Computed values

r2SCAN predicts that orthorhombic KCdCl₃ (No. 62) has a mass density of 3.31 g/cm3, an energy relative to competing phases of -16 meV per atom and a cohesive energy of 2.90 eV per atom. As measured, KCdCl3 (Pnma) has a density of 3.33 g/cm³ (E24).
r²SCAN+U predicts that trigonal Mg₄V₂O₉ (No. 165) has a mass density of 3.83 g/cm3 and an energy relative to competing phases of 66 meV per atom.
r2SCAN predicts that BaCoO2 (P3121) has a mass density of 5.73 g/cm3, an energy relative to competing phases of 13 meV per atom and a cohesive energy of 5.12 eV per atom.
r²SCAN+rVV10 gives monoclinic NiPTe₃ (No. 12) a mass density of 5.92 g/cm3, an energy relative to competing phases of 172 meV per atom and a cohesive energy of 3.23 eV per atom.
PBEsol predicts that orthorhombic V₃GaN (No. 63) has a mass density of 6.79 g/cm3, an energy relative to competing phases of -2 meV per atom and a density of states at the Fermi level of 0.81 per eV per atom.
r²SCAN+rVV10 gives tetragonal CrCd₄In₇Sn₄As₁₆ (No. 82) a mass density of 5.59 g/cm3, an energy relative to competing phases of 41 meV per atom, a cohesive energy of 3.06 eV per atom and a density of states at the Fermi level of 0.08 per eV per atom.
r²SCAN+rVV10 predicts that hexagonal Zn₂InGaO₅ (No. 194) has a mass density of 6.27 g/cm3, an energy relative to competing phases of 17 meV per atom and a cohesive energy of 4.46 eV per atom.
r2SCAN predicts that orthorhombic GeSi₃O₈ (No. 71) has a mass density of 4.82 g/cm3, an energy relative to competing phases of 131 meV per atom and a cohesive energy of 5.94 eV per atom.